[r2SCAN+rVV10] ZrO2 in the tetragonal P42/nmc structure with La replacing 6.25% of the cations, charge-balanced by vacancies on 1.56% of the O sites, polar-phase (001) in-plane lattice, ε∥ = 0%, this phase in its lowest-energy epitaxial orientation, single quasirandom Zr30La2O63 supercell: mass density ρ = 6.052 g cm⁻³, effective frequency of the polar phonons = 185 cm-1
[LDA] wurtzite AlN with Lu on 25% of the cation sites, stress-free, one quasi-random Al36Lu12N48 cell, single domain (remark: the same calculation in r2SCAN+rVV10 missed its lab check): d33 = 15.1 pm/V, d31 = -6.1 pm/V, d15 = -3.6 pm/V, effective thin-film piezoelectric constant d33,f, clamped in plane, along c = 8.76 pm/V